DFT (PBEsol) run on CsIF6 in No. 166 finished: volume = 20 A^3/atom
DFT (PBEsol) run on Li7Cu in Fm-3m finished: volume = 17 A^3/atom
r2SCAN+rVV10 run on Ru2CuAl6 in No. 71 finished: volume = 16 A^3/atom
DFT (PBEsol) run on YPtAu4 in No. 216 finished: volume = 18 A^3/atom
DFT (r2SCAN) run on B3Al4As6Sb in Imm2 finished: volume = 20 A^3/atom
DFT (r2SCAN) run on Ni5Mn3 in No. 139 finished: volume = 12 A^3/atom
MACE-MPA-0 (machine-learned potential) run on PbHfSiO5 in No. 15, +0.75% (100) biaxial strain finished: volume = 14 A^3/atom
DFT (PBEsol) run on Al4N2AsP in No. 156, at a pressure of 10 GPa finished: volume = 13 A^3/atom
CHGNet 0.3.0 (machine-learned potential) run on CoNi5O8 in F-43m, -1% biaxial strain in the (111) plane finished: volume = 10 A^3/atom
DFT (LDA) run on KCN in R3m finished: volume = 17 A^3/atom
DFT (PBEsol) run on NaAg2AlF6 in Fm-3m, at 3 GPa finished: volume = 12 A^3/atom
PET-OMat-S (machine-learned potential) run on IrNi2Ge4 in R-3m finished: volume = 16 A^3/atom
hybrid DFT (HSE06) run on ScBiO4 in No. 65, at a pressure of 2 GPa finished: volume = 13 A^3/atom
rigid-ion Morse (force field) run on ordered Mg0.4Zn0.6O in No. 44, -1.5% (001) biaxial strain finished: volume = 12 A^3/atom
hybrid DFT (HSE06) run on Mg2ScSbO6 in No. 146 finished: volume = 11 A^3/atom
DFT (r2SCAN) run on WTi2Ge3 in Amm2 finished: volume = 16 A^3/atom